a-SiO2 with 4.1 surface OH sites per nm², band of the Si-O stretch of O bonded to Hf and Si (mixed with the symmetric Hf-O stretch of O bonded to Hf and Si; motion of the slab's own bonds; the higher in wavenumber of 2 such; one mode per cell) at the reacting site before the step (O)2HfCl2* + H2O → (O)2HfCl(OH)* + HCl (earlier: HfCl4 binds at O-H and loses Cl as HCl, then the grafted group loses Cl as HCl to another O-H), cell area 1.5 nm² / DFT-PBEsol (remark: not checked against measurements; one small patch, and a learned potential made the glass) / IR intensity per cell with the field normal to the surface 380 km/mol
bare Si(001)-2×1, band of the scissor of NH2 bonded to Ge (one mode per cell) at the reacting site after the step NH3(g) → NH2* + H* (at neighbouring atoms of two dimers in one row (bare Ge and bare Ge)), cell area 2.4 nm² / DFT-PBEsol (remark: not checked against measurements; the product may have lower forms; rough, from few k-points) / IIR per cell (in-plane, x + y) 1.9 km/mol